Computed values

Q: What does RPBE on rescaled PBEsol geometries give for the step along [011] on the (100) surface of Cu in Fm-3m (unreconstructed, one layer high, from the vicinal (3 -1 1) surface with terraces 3.8 Å wide) (remark: the same calculation in r2SCAN+rVV10 missed its lab check)?
A: The step formation energy per period is 140 meV and the step formation energy per length is 53.7 meV/Å.

Task: estimate the r2SCAN+rVV10 on rescaled PBEsol geometries result for the B step (close-packed, with a triangular microfacet) on the (111) surface of CoSi2 (fluorite structure, unreconstructed, terrace ending in a whole Si-Co-Si layer, one layer high, from the vicinal (221) surface with terraces 10.8 Å wide, second lowest-energy edge termination in PBEsol at midway chemical potentials, whose least coordinated atom is Si with 4 neighbours, with 1 more Si atom per period than the crystal and its terraces would have) (remark: this method missed its lab check).
Answer: step formation energy per period (chemical potentials midway between the pure elements' limits) 1155 meV, step formation energy per length (chemical potentials midway between the pure elements' limits) 307.7 meV/Å, step formation energy per period (Co-rich, at pure Co's chemical potential) 1479 meV and step formation energy per period (Si-rich, at pure Si's chemical potential) 830 meV